Simulation summary

Crystal	Symmetry	System	Functional	Remark	Result
ordered MgTe0.5Se0.5	P4/mmm, No. 123	-	MACE-MPA-0 (machine-learned potential)	-	MgSe–MgTe mixing energy (Fm-3m endmembers as reference) 46.49 meV atom⁻¹
Ta8CrMo11C8N12	P3m1, No. 156	-	MS2	-	average DOS within approximately ±0.4 eV of the Fermi level 0.245 states/eV per atom
ordered In0.25Ga0.75Te0.25Se0.75	P3m1, No. 156	iodine at the selenium position (I_Se) (site 2 of 3), 1 in every 12 substituted	HSE06+D3(BJ)	doubtful	calculated largest spacing between adjacent energy levels near the Fermi level 0.866 eV
Sc-In-Al compound Sc5InAl2	I4/mcm, No. 140	lutetium at the scandium position (Lu_Sc) (6-fold site), 1 in every 20 substituted	MS0	doubtful: it includes the strain energy of another functional's geometry	substitutional energy 0.23 eV
lanthanum nickel germanide LaNiGe2	Pnma, No. 62	-	GGA-PBEsol	-	calculated band-gap energy 0.00 eV
sodium copper fluoride NaCuF3	Pnma, No. 62	-	SevenNet-0+D3(BJ) (machine-learned potential)	doubtful: it relaxed to a cell whose proportions differ from the given one's by over 8%	bulk modulus B0 67 GPa
Pb2SnSSe2(100) surface	Imm2, No. 44	8.4 Å thick film	GGA-PBEsol	-	surface formation energy 0.32 J/m2
ordered CrSeCl0.5I0.5	Pmm2, No. 25	bromine at the iodine position (Br_I), 1 in every 4 substituted	rVV10	-	substitutional energy -0.43 eV
calcium cobalt phosphide CaCo4P2	P4_2/mnm, No. 136	yttrium at the calcium position (Y_Ca), 1 in every 4 substituted	PET-MAD-S 1.6 (machine-learned potential)	-	substitutional energy -1.07 eV
Ni-Au compound NiAu	-	(001) surface slab, ~14 Å thick, outermost Au replaced by Ag	GGA-PBEsol	-	calculated band-gap energy 0.00 eV
AuCu2	I41/amd	(001) surface, 17.2 Å film	optB86b-vdW	-	WF 5.03 eV
Ba-Pt-Al compound BaPtAl2	Cmcm, No. 63	(001) surface, 7.3 Å thick film	r2SCAN+SOC	-	WF 3.35 eV
barium thallium molybdenum oxide BaTl2Mo2O8	R-3m, No. 166	-	LDA	doubtful: it includes the strain energy of another functional's geometry	ΔHf -2.26 eV/atom
platinum tin selenide PtSnSe	Pca2_1, No. 29	-	HSE06	-	calculated Eg (direct) 0.840 eV; directional harmonic mean hole mass ⟨1/mh*⟩⁻¹ 0.367 m0
cesium potassium palladium hydride CsKPdH4	I-4m2, No. 119	-	r²SCAN	-	effective mass of electrons 0.92 m0
KAsF6(11-20) surface	R-3m, No. 166	7.5 Å thick film	HISS	-	calculated band-gap energy 9.64 eV
In4AlP4Sb	Cm	neutral In vacancy (site 2 of 4), 30-atom cell	r²SCAN	doubtful: the moment doesn't fit the electron count, so bands are partly filled on this k-mesh	calculated largest spacing between adjacent energy levels near the Fermi level 0.310 eV; calculated energy gap between occupied and unoccupied states 0.000 eV
Sn2GeS2Se4	-	two-dimensional structure	WC	doubtful: it includes the strain energy of another functional's geometry	mixing energy relative to isostructural Sn3S2Se4 and Ge3S2Se4 sheets 11.40 meV atom⁻¹
Y-Pt-In compound Y6PtIn2	P-62m, No. 189	aluminum at the indium position (Al_In), 1 in every 6 substituted	HSE06	-	average DOS within approximately ±0.4 eV of the Fermi level 0.977 states/eV per atom
Cs3CdBr5	I4/mcm	Al substituting for Cd, 1 in 4	HSE06	-	calculated largest spacing between adjacent energy levels near the Fermi level 3.341 eV; calculated energy gap between occupied and unoccupied states 0.745 eV; total magnetic moment per cell 1 Bohr magnetons; highest spin moment of any atom 0.368 Bohr magnetons
magnesium mercury zinc sulfide MgHgZnS3	P3m1, No. 156	neutral magnesium self-interstitial (Mg_i), periodic cell with 48 atoms	r²SCAN	-	maximum host-atom displacement 3.017 Å
Pd-Cu-Sn compound Pd2CuSn4	C2/m, No. 12	-	r²SCAN	-	volume 20.8 Å³/atom
Sc-Ru-Al compound Sc3Ru2Al	P4/mmm, No. 123	(110) surface, 9.1 Å thick film	r²SCAN	-	mean nearest-neighbor separation 2.714 Å; film thickness (nucleus to nucleus) 7.090 Å; shortest interatomic distance 2.602 Å
SrGe2As2	-	two-dimensional structure	HSEsol	-	CBM depth below vacuum 3.51 eV